## low-density amorphous InGaZnO4 (5.53 g/cm³), O atom (bonded to 1 In, 1 Ga and 1 Zn; 3.24 Å from the defect) at an O vacancy (charge 0; the missing O was bonded to 2 In and 2 Zn; nearest metals In at 1.6 Å, In at 1.9 Å, Zn at 2.4 Å, Zn at 3.1 Å and Ga at 3.6 Å)
HSE06 on r²SCAN geometries results
remark: such values missed their lab check; a learned potential made the glass; the sign means little, as η is near 1
quadrupole coupling C_Q of ¹⁷O: -4.07 MHz